Q: What does r2SCAN+U give for Mg2CoWO6 (space group P21/c)?
A: The number of electrons in occupied 3d states per Co atom is 7.2, the barycentre of the filled part of the Co 3d band referenced to the valence band edge E$_{v}$ is -2.43 eV, the number of electrons in occupied 5d states per W atom is 3.0, the barycentre of the filled part of the W 5d band referenced to the valence band edge E$_{v}$ is -5.00 eV, the number of electrons in occupied 2p states per O atom is 5.1 and the barycentre of the filled part of the O 2p band referenced to the valence band edge E$_{v}$ is -3.07 eV.

Task: estimate the DFT-r2SCAN result for K$_{3}$La$_{2}$YO$_{6}$ (space group C2/m).
Answer: hole eff. mass (4° from a) 2.4 m_0, b-axis hole effective mass 2.7 m_0 and valence-band hole effective mass at an angle of 4° to the reciprocal axis c* 32 m_0

Q: What does r2SCAN+rVV10 give for Ba$_{3}$Al$_{2}$As$_{4}$ (space group Pnma)?
A: The aluminum electric field gradient (V$_{zz}$) is -0.79 ×10²¹ V/m², the electric field gradient asymmetry η at the aluminum nucleus is 0.87, the magnitude of the Al quadrupole coupling constant is 2.81 MHz and the highest Al NQR frequency is 0.759 MHz.

Q: What does r2SCAN+rVV10 give for SbCNS$_{3}$F$_{6}$ (space group P$\bar{1}$)?
A: The energy above the convex hull is 87 meV per atom, the cohesive energy of the solid is 3.88 eV per atom, the mass density is 3.24 g/cc and the formation energy with SOC is -1.389 eV per atom.

Task: estimate the DFT-r2SCAN result for V$_{2}$ZnGa (space group P4/mmm).
Answer: net magnetization 0.0 μB per atom

Task: estimate the DFT-r2SCAN result for Sr$_{3}$Ca$_{3}$Pd$_{4}$ (space group Amm2).
Answer: average Bader charge of Sr 0.98 e, average Bader charge of Ca 1.30 e and average Bader charge of Pd -1.70 e

Task: estimate the DFT-r2SCAN result for Tl$_{3}$RuO$_{7}$ (space group Pbam).
Answer: ruthenium electric field gradient (V$_{zz}$) 8.47 ×10²¹ V/m², electric field gradient asymmetry η at the ruthenium nucleus 0.17, magnitude of the Ru quadrupole coupling constant 94.2 MHz and highest Ru NQR frequency 28.1 MHz

Q: What does r2SCAN+rVV10 give for Ba$_{5}$Sb$_{2}$O$_{2}$ (space group C2/m)?
A: The average Bader charge of Ba is 1.33 e, the average Bader charge of Sb is -1.85 e and the average Bader charge of O is -1.47 e.

Task: estimate the DFT-r2SCAN result for MgCd4O5 (space group I4/mmm).
Answer: G 59.2 GPa, Young's modulus of elasticity 157 GPa, negative ratio of transverse to axial strain 0.33, mass density 7.39 g/cc, bulk modulus B 150 GPa and elastic anisotropy (universal index) 0.00

Q: What does DFT-r2SCAN give for K$_{2}$Cu(SeO$_{4}$)$_{2}$ (space group P$\bar{1}$)?
A: The Cu local moment is 0.68 μ_B.

Task: estimate the DFT-r2SCAN result for Cu$_{3}$GeSe$_{4}$ (space group I$\bar{4}$2m).
Answer: average QTAIM atomic volume of Cu 14.7 Å3, average QTAIM atomic volume of Ge 16.6 Å3 and average QTAIM atomic volume of Se 27.0 Å3

Q: What does DFT-r2SCAN give for Y4Ga2O (space group P21/m)?
A: The average volume per atom is 24 Å^3/atom.

Task: estimate the r2SCAN+rVV10 result for Rb2Pa2PuSe6 (space group C2/m).
Answer: number of electrons in occupied 5f states per Pu atom 5.6, occupied Pu 5f band center relative to the Fermi level -0.76 eV, number of electrons in occupied 4p states per Se atom 4.6 and occupied Se 4p band center relative to the Fermi level -3.66 eV

Task: estimate the DFT-r2SCAN result for LaCrS$_{3}$ (space group Pnma).
Answer: bulk modulus B$_{0}$ 90 GPa

Task: estimate the r2SCAN+rVV10 result for LaRhBi$_{2}$ (space group C2/c).
Answer: absorption cross section per unit volume of a small sphere in water from 400 to 700 nm 14 μm²/μm³ and absorption cross section per unit volume of a small sphere in water from 700 to 1350 nm 5.5 μm²/μm³

Task: estimate the DFT-r2SCAN result for TiFeP (space group P$\bar{6}$2m).
Answer: ρλ product along the least favorable axis 55.8 ×10⁻¹⁶ Ω m²

Task: estimate the DFT-HSE06 result for Cs2Pa3ReO12 (space group R-3m).
Answer: calculated direct gap E$_{g}$^dir 3.42 eV, calculated band gap with SOC 3.03 eV and calculated E$_{g}$^dir (with SOC) 3.07 eV

Task: estimate the r2SCAN+U result for LiMnVF$_{6}$ (space group P4$_{2}$nm).
Answer: bulk modulus B$_{0}$ 76 GPa

Task: estimate the DFT-r2SCAN result for Dy$_{4}$Ni$_{2}$InGe$_{4}$ (space group C2/m).
Answer: shortest Ni–Ge distance 2.36 Å, shortest In–Ge distance 2.85 Å and shortest Dy–Ge distance 2.90 Å

Task: estimate the r2SCAN+rVV10 result for Na$_{4}$ZnBr$_{6}$ (space group Cc).
Answer: number of electrons in occupied 3d states per Zn atom 10, barycentre of the filled part of the Zn 3d band referenced to the valence band edge E$_{v}$ -5.24 eV, number of electrons in occupied 4p states per Br atom 5.7 and barycentre of the filled part of the Br 4p band referenced to the valence band edge E$_{v}$ -1.01 eV

Task: estimate the DFT-r2SCAN result for Ti$_{3}$PdZn$_{2}$ (space group Pmmm).
Answer: plasma frequency ω$_{p}$ 3.90 eV, r.m.s. Fermi speed 3.74 ×10⁵ m/s, ρ·λ 12.9 ×10⁻¹⁶ Ω m², smallest intraband plasma frequency 3.73 eV, max. plasma freq. 4.10 eV and product of resistivity and electron mean free path along the most favourable axis 11.8 ×10⁻¹⁶ Ω m²

Q: What does DFT-r2SCAN give for Nb$_{4}$InB$_{2}$S (space group P$\bar{6}$m2)?
A: The plasma frequency ω$_{p}$ is 3.32 eV, the r.m.s. Fermi speed is 4.34 ×10⁵ m/s, the ρ·λ is 20.8 ×10⁻¹⁶ Ω m², the smallest intraband plasma frequency is 3.21 eV, the max. plasma freq. is 3.38 eV and the product of resistivity and electron mean free path along the most favourable axis is 19.8 ×10⁻¹⁶ Ω m².

Task: estimate the r2SCAN+rVV10 result for La$_{4}$Ni$_{3}$Bi$_{8}$ (space group P$\bar{4}$m2).
Answer: ε$_{1}$ at 633 nm 1.5 and imaginary part of the relative permittivity at 633 nm 10

Q: What does r2SCAN+rVV10 give for Ag$_{6}$TaVSe$_{8}$ (space group P$\bar{4}$m2)?
A: The linear pressure coefficient of E$_{g}$ is 26.5 meV/GPa, the calculated volumetric deformation potential of the energy gap is -0.64 eV and the bulk modulus B is 24.0 GPa.

Q: What does DFT-r2SCAN give for BaAuF$_{4}$ (space group I4/mcm)?
A: The effective hole mass parallel to the ab plane is 16 m_0.

Task: estimate the r2SCAN+rVV10 result for Y$_{6}$GeAs$_{2}$Te$_{3}$ (space group C2/m).
Answer: Te 5p contribution to N(E$_{F}$) in states per eV per Te atom 0.076

Task: estimate the DFT-r2SCAN result for RhPt$_{2}$Zn (space group Cmmm).
Answer: shortest Pt–Zn distance 2.72 Å and shortest Rh–Pt distance 2.72 Å

Q: What does DFT-r2SCAN give for NbWMo$_{4}$ (space group Cmmm)?
A: The average QTAIM atomic volume of Nb is 14.0 Å3, the average QTAIM atomic volume of W is 17.8 Å3 and the average QTAIM atomic volume of Mo is 16.1 Å3.

Task: estimate the DFT-r2SCAN result for K$_{3}$PuF$_{6}$ (space group P2$_{1}$/c).
Answer: formation energy from the elements -3.4 eV per atom

Q: What does DFT-r2SCAN give for iridium-193 Mössbauer spectra of Ti$_{8}$Mo$_{2}$Ir (space group C2/m)?
A: The isomer shift (IS) at the Ir site relative to Ir metal is 1.95 mm/s.

Task: estimate the r2SCAN+rVV10 result for K$_{3}$LaNp$_{2}$Te$_{6}$ (space group C2/m).
Answer: energy above the convex hull 0.0 meV per atom, cohesive energy of the solid 4.19 eV per atom and mass density 5.54 g/cc

Q: What does DFT-r2SCAN give for TlH$_{3}$F$_{4}$ (space group R$\bar{3}$c)?
A: The effective hole mass parallel to the ab plane is 2.4 m_0 and the hole eff. mass (c direction) is 1.2 m_0.